r²SCAN predicts that O4 Pb1 Sr2 (Pbam) has a mass density of 6.75 g/cc, a decomposition energy (negative if stable) of -41 meV atom⁻¹ and a cohesive energy of 4.81 eV per atom.
r²SCAN gives the (111) surface of Y2Al3Si4 (Cmce) a surface energy σ of 0.95 J/m².
r²SCAN predicts that the (10-12) surface of Ba3FeN3 (P63/m) has a surface energy σ of 0.57 J/m².
r2SCAN+rVV10 predicts that the (021) surface of Ca3Bi2O (Cmcm) has a surface energy σ of 0.74 J/m².
r²SCAN predicts that Mg2ZnO3 (P-3m1) has a bulk modulus B0 of 175 GPa.
r²SCAN predicts that the (102) surface of AgZn2InTe4 (I-42m) has a surface energy σ of 0.30 J/m².
DD-r2SCANH with spin-orbit coupling predicts that Ge2 Te3 (P-1) has a DD-r²SCANH direct–fundamental gap difference Eg,dir − Eg of 0.20 eV.
HSE predicts that Sc5C2Cl9 (P-1) has a calculated energy band gap of 2.27 eV.